* monoclinic aluminium niobate(100) surface, 5.8 Å film: DFT-HSE06 calculated smallest direct gap 5.366 eV